Formula, Method, Remark, Valence offset (film less substrate) [eV], Conduction offset (film less substrate) [eV]
β-SiB3 (010) on top of orthorhombic Zn2SnO4 (100) [spinel (110)], r2SCAN+rVV10 with HSE06 band edges, -, 1.65, 1.02
orthorhombic InVO4 (001) on top of cubic AgBr (110), r2SCAN+rVV10 with HSE06 band edges, -, -1.87, 0.83
cubic MgS (100) on top of rock-salt TmN (100), r2SCAN+rVV10 with HSE06 band edges, 4f levels left out, -1.68, 1.22
P21212 As2SO6(001) on P42/mnm SnO2(101), r2SCAN+rVV10 with HSE06 band edges, -, 1.02, 3.89
orthorhombic Na3AgO2 (110) on top of L-Mg2NF (001), r2SCAN+rVV10 with HSE06 band edges, -, 0.83, -0.54
"chalcopyrite MgGeAs2 (001) on top of tetragonal CdSnP2 (100), fit 3", r2SCAN+rVV10 with dielectric-dependent hybrid r2SCAN band edges, not checked against measurements, 0.15, 0.54
orthorhombic SrSnO3 (010) on top of cation-ordered rock-salt Li3NbO4 (100), r2SCAN+rVV10 with HSE06 band edges, -, 0.50, -1.41
I4/mmm Ba4As2O(110) on Pnma GeS(100), r2SCAN+rVV10 with HSE06 band edges, -, 1.39, 0.83